Calculated properties

compound & symmetry & system & theory & result \\
\hline
cubic perovskite BaNbO$_{3}$ & Pm$\bar{3}$m & - & LDA & electronic density of states near the Fermi level (within about 0.2 eV) 0.234 states/eV per atom \\
Mg3V2S8 & R-3m & - & r²SCAN & E$_{f}$ -0.96 eV/atom \\
TiV2CrC4 & R3m & +1.5% biaxial strain in the (0001) plane & PET-OMat-S (machine-learned potential) & E(ε) − E(0) 6.695 meV/atom; ⟨σ$_{∥}$⟩ (tension positive) 7.636 GPa \\
Ru$_{4}$IrRhSi$_{2}$ & P$\bar{4}$m2 & - & HSE06 & atomic volume 13.3 Å^3/atom \\